Computed values

1. bare Mo(110) surface, surface Mo atom (bonded to 10 Mo, and to O of the adsorbate; level with the adsorbate-free surface's top heavy atom; one of 2 alike) beside intact adsorbed AlMe2(OiPr), coverage 0.89 per nm²: RPBE ΔSCF on r2SCAN+rVV10 geometries (remark: its lab check passed, but had no case like this; at best metastable, as a reacted form is lower) Mo 3d5/2 core-level binding energy relative to EF (calibrated against one experimental peak) 227.80 eV, Mo 3d5/2 relative binding energy (substrate line set to zero) -0.09 eV